Computed values

HSE06 at r2SCAN's lattice gives a C–C defect pair (C_{Si}–C_{N}) in β-Si3N4 (net charge +2, C1 with pseudo-Cs symmetry) an average distance to 2 neighbouring N atoms from the defect C whose closest N is nearer of 1.365 Å and a C–N bond length (3rd shortest at the defect) of 1.437 Å.